First-principles data

When Sb incorporated on the Si sublattice (SbSi) (9-fold site) in trigonal NbMoSi in No. 157 (1 out of 9) is calculated with BEEF-vdW, the electronic DOS in a window of about ±0.4 eV centered on the Fermi energy is 0.429 states/eV per atom.
We ran DFT-LDA on In substituting for Si in Ta2Si in I4/mcm (25% In) and found that its electronic DOS in a window of about ±0.4 eV centered on the Fermi energy is 0.598 states/eV per atom.
When Mn incorporated on the W sublattice (MnW) in trigonal TaWMo<sub>3</sub>N<sub>5</sub> in No. 156 (1 out of 4) is calculated with DFT (r2SCAN), the electronic DOS in a window of about ±0.4 eV centered on the Fermi energy is 0.449 states/eV per atom, the spin polarisation near the Fermi level is 2.54 % and the largest local magnetic moment (spin contribution) is 3.770 μB.
When In3S4 in C2/m is calculated with rev-vdW-DF2, the electronic DOS in a window of about ±0.4 eV centered on the Fermi energy is 0.185 states/eV per atom.
When orthorhombic Ti<sub>5</sub>VPd<sub>3</sub> in No. 42 is calculated with DFT (PBEsol), the electronic DOS in a window of about ±0.4 eV centered on the Fermi energy is 0.941 states/eV per atom and the alloy formation enthalpy from the I4/mmm parent compounds Ti<sub>2</sub>Pd and V<sub>2</sub>Pd is 7.475 meV per atom.
When the neutral Al vacancy (VAl) (site 3 of 6) in orthorhombic Ru<sub>3</sub>CuAl<sub>6</sub> in No. 38 (periodic cell with 30 atoms) is calculated with DFT (r2SCAN), the electronic DOS in a window of about ±0.4 eV centered on the Fermi energy is 0.347 states/eV per atom.
We ran r2SCAN+D3(BJ)-ATM on Sb incorporated on the Ti sublattice (SbTi) in tistarite (Ti<sub>2</sub>O<sub>3</sub>) (1 out of 16) and found that its electronic DOS in a window of about ±0.4 eV centered on the Fermi energy is 0.472 states/eV per atom.
When Au substituting for Ag in Co3Ag in P-6m2 (1 in 9) is calculated with DFT (r2SCAN) (remark: doubtful: the cells may differ in a second way, such as a distortion that only some of them made, so their differences needn't come from the stated change), the electronic DOS in a window of about ±0.4 eV centered on the Fermi energy is 0.747 states/eV per atom, the total spin moment per cell is 50.3 μB and the largest local magnetic moment (spin contribution) is 2.029 μB.
When Bi incorporated on the Te sublattice (Bi<sub>Te</sub>) (3-fold site) in trigonal Cr<sub>4</sub>VTe<sub>8</sub> in No. 164 (1 out of 16) is calculated with hybrid DFT (HSE06), the electronic DOS in a window of about ±0.4 eV centered on the Fermi energy is 0.297 states/eV per atom, the spin polarisation near the Fermi level is 32.28 % and the largest local magnetic moment (spin contribution) is 3.739 μB.
When Pt incorporated on the Fe sublattice (PtFe) (site 3 of 4) in monoclinic Mg<sub>3</sub>NbFe<sub>8</sub> in No. 8 (1 out of 24) is calculated with DFT (PBEsol), the electronic DOS in a window of about ±0.4 eV centered on the Fermi energy is 0.901 states/eV per atom, the spin polarisation near the Fermi level is -7.31 %, the total spin moment per cell is 36.06 μB and the largest local magnetic moment (spin contribution) is 1.853 μB.
When Ca incorporated on the vanadium sublattice (Ca<sub>V</sub>) in CsCl-type VRu (1 out of 16) is calculated with DFT (PBEsol), the electronic DOS in a window of about ±0.4 eV centered on the Fermi energy is 1.377 states/eV per atom.
We ran r2SCAN+SOC on Si incorporated on the Ga sublattice (SiGa) in trigonal InGeGaTe<sub>3</sub> in No. 156 (1 out of 4) (remark: doubtful) and found that its electronic DOS in a window of about ±0.4 eV centered on the Fermi energy is 0.330 states/eV per atom.